Computed values

With LDA, we obtain for the (100) surface of V8Cr in I4/mmm (4.4 Å film) a density of states within about 0.2 eV of the Fermi energy of 0.992 states/eV per atom. With r2SCAN, we obtain for NaLi3PtO4 in Cm, no. 8 an enthalpy of mixing ΔH_mix from the I4/m end members Li4PtO4 and Na4PtO4 of 31.69 meV atom⁻¹. Calculations on the (10-10) facet of ScMnGe in P-62m, no. 189 (16.9 Å thick layer) with HSE06 yield a net magnetization of 1.23 Bohr magnetons per atom. Calculations on the (110) facet of Zr2TiAu in P4/mmm, no. 123 (4.4 Å thick layer) with HSE06 yield a calculated energy band gap of 0.00 eV. With LDA, we obtain for VCr3 in Cmcm a density of states within about 0.2 eV of the Fermi energy of 0.577 states/eV per atom. With PBEsol, we obtain for the (101) surface of Mg3Au2In in P4/mmm (12.5 Å film) a density of states within about 0.2 eV of the Fermi energy of 0.350 states/eV per atom. With HISS, we obtain for Sr2PbSnO6 in P21/c, no. 14 a CBM effective mass of 0.38 m₀. Calculations on the (010) facet of Mn2TiSe4 in Cm, no. 8 (8.7 Å thick layer) with PET-OMat-S (machine-learned potential) yield an E_surf of 0.41 J/m^2. With r2SCAN+D3(BJ), we obtain for Si replacing S in 1T-platinum disulfide in P-3m1, no. 164 (on 1 of 18 sublattice sites) a length of lattice vector a of 3.564 angstrom and an average bond length at the dopant site (3 nearest neighbors) of 2.363 angstrom. With HSE06, we obtain for a slab model of the (110) surface of magnesium fluoride (about 10 Å thick, with chlorine in place of the outermost fluorine) a calculated energy band gap of 4.21 eV. With r2SCAN, we obtain for Ge replacing Bi in CsLiTlBi in R3m, no. 160 (on 1 of 8 sublattice sites) a substitutional energy of 1.35 eV. Calculations on Ca2La2Ag8Si7Ge in Imma (far pair) with HISS (remark: doubtful: it includes the strain energy of another functional's geometry) yield a defect–defect interaction energy (negative if attractive) of -0.003 eV. Calculations on the (001) facet of CaPtSi in P213, no. 198 (6.3 Å thick layer) with HSEsol (remark: doubtful: it includes the strain energy of another functional's geometry) yield an E_surf of 1.44 J/m^2. With r2SCAN+SOC, we obtain for K2SnBr4 in C2/m (remark: doubtful: it includes the strain energy of another functional's geometry) a ΔHf of -1.57 eV atom⁻¹. With MS-B86bl, we obtain for the (110) facet of HfZrCSi in P4/mmm, no. 123 (7.5 Å thick layer) (remark: doubtful) a work function of 4.48 eV. Calculations on Ag substituting for Mg in Mg3Y3PtPd2 in P31m (1 in 9) with PBEsol yield a substitutional energy of 0.15 eV. With HSE06, we obtain for Sr8SiGe3O16 in P1, no. 1 an enthalpy of mixing ΔH_mix from the P21/c end members Sr2SiO4 and Sr2GeO4 of 2.692 meV atom⁻¹. Calculations on Mg5Rh6Si in Cmmm, no. 65 with SevenNet-0 (machine-learned potential) yield a GH of 49.23 GPa, a polycrystalline Young's modulus (Hill) of 133.8 GPa, an isotropic Poisson ratio (VRH) of 0.359, an aggregate compressional wave velocity VP of 5.559 km/s, a speed of sound (shear waves, polycrystal) of 2.607 km/s and a Debye temperature ΘD from the average sound velocity of 357.0 K. With LDA, we obtain for CaMgIn in P4/nmm, no. 129 (remark: doubtful) a density of states within about 0.2 eV of the Fermi energy of 0.459 states/eV per atom. Calculations on Zr4V3N7 in R3m with MACE-MPA-0 (machine-learned potential) yield a ΔHf of -1.38 eV atom⁻¹. Calculations on HgGaTeI in P3m1, no. 156 with r2SCAN+D3(BJ) (remark: doubtful) yield a CBM effective mass of 0.14 m₀. With PET-OMAD-S (machine-learned potential), we obtain for Hf2AsP in R3m, no. 160 (remark: without LO-TO splitting) a maximum zone-center phonon frequency (no LO-TO splitting) of 377 cm⁻¹. Calculations on La4AlGa3O12 in P-1, no. 2 with HISS (remark: doubtful: this method may have relaxed the cell to another structure than the given one) yield an enthalpy of mixing ΔH_mix from the Pnma end members LaGaO3 and LaAlO3 of 4.610 meV atom⁻¹. With HSE06, we obtain for Te substituting for I in CaMn2I6 in P-31m (1 in 18) a calculated max. energy gap near EF of 2.122 eV, a total spin moment ms of the cell of 29 μ_B and a largest local magnetic moment (spin contribution) of 4.555 μ_B.